Computed values

formula, symmetry, system, theory, result
MoP, "P-6m2, no. 187", -, optB86b-vdW, density of states within about 0.2 eV of the Fermi energy 0.405 states/eV per atom; mean magnitude of the group velocity on the Fermi surface 5.998 10⁵ m/s
Ni, Fm-3m, "(001) surface, 10.4 Å film", DFT-PBE, density of states within about 0.2 eV of the Fermi energy 1.599 states/eV per atom; DOS spin polarization near E_F -79.26 %; maximum local spin moment 0.751 μ_B